Computed values

compound, space group, system, theory, result
YRhIn, P-62m, -, vdW-DF3-opt1, density of electronic states g(E) within roughly 0.2 eV on either side of the Fermi level 0.673 states/eV per atom
InAl3As3Sb, Amm2, "neutral indium-on-antimony antisite defect (In_Sb), calculated in a cell of 32 atoms", OFR2, theoretical highest occupied to lowest unoccupied eigenvalue gap 0.000 eV